Sc2Zr2FeRuCo2 in I4mm | r²SCAN (remark: without LO-TO splitting) | ω_max(Γ): 308 cm^-1